First-principles data

r2SCAN+rVV10 predicts that HfCl4 adsorbed on a full inhibitor layer of acetone (bound by acetone → C3H5O* + ½ H2; 4.7 per nm²) on clean (110) facet of W (cell footprint 1.48 nm²) (remark: the adsorbed precursor has a lower state, perhaps behind a barrier) has a shortest distance from the molecule's Hf to an inhibitor's H of 3.31 Å, a height of the precursor's Hf above the undisturbed layer's top heavy atom of 2.2 Å and a net Bader charge of the adsorbed molecule of -0.01 e. r2SCAN+rVV10 predicts that HfCl4 adsorbed on a full inhibitor layer of butanethiol (bound by BuSH + NH2* → C4H9S* + NH3; 3.8 per nm²) on monoclinic HfO<sub>2</sub>(001) (aminated, bridging NH<sub>2</sub>: 3.8 nm⁻², bridging OH: 3.8 nm⁻²) (cell footprint 1.06 nm²) (remark: the slab has a lower form) has a shortest distance from the molecule's Hf to an inhibitor's H of 3.31 Å, a height of the precursor's Hf above the undisturbed layer's top heavy atom of 2.7 Å and a net Bader charge of the adsorbed molecule of 0.01 e. r2SCAN+rVV10 predicts that HfCl4 adsorbed on a full inhibitor layer of 1-octanethiol (bound by OctSH → C8H17S* + ½ H2; 5.7 per nm²) on clean (0001) facet of Ru (cell footprint 1.57 nm²) has a shortest distance from the molecule's Hf to an inhibitor's H of 2.88 Å, a height of the precursor's Hf above the undisturbed layer's top heavy atom of 3.5 Å and a net Bader charge of the adsorbed molecule of -0.04 e. r2SCAN+rVV10 predicts that HfCl4 adsorbed on a full inhibitor layer of butanethiol (bound by BuSH → C4H9S* + ½ H2; 5.9 per nm²) on bare Cu(100) (1.01 nm² cell) has a shortest distance from the molecule's Hf to an inhibitor's H of 2.85 Å, a height of the precursor's Hf above the undisturbed layer's top heavy atom of 3.2 Å and a net Bader charge of the adsorbed molecule of -0.05 e.